Computed values

HSE06 gives CaGeN2 (space group I-42d) a theoretical smallest direct band-gap energy Eg,dir of 4.09 eV and a ρ of 4.44 g/cm³. HSE06 predicts that wurtzite aluminum nitride has a theoretical smallest direct band-gap energy Eg,dir of 5.62 eV. When it is measured, the band gap is 6.2 eV (adamantine, 300 K). HSE06 predicts that KScSeS (space group R3m, rhombohedral) has a theoretical smallest direct band-gap energy Eg,dir of 3.28 eV. HSE06 predicts that In2AlAsTe3 (space group Pm, monoclinic) has a theoretical smallest direct band-gap energy Eg,dir of 0.88 eV, a ρ of 5.19 g/cm³ and an energy above the convex hull of competing phases of 31 meV atom⁻¹.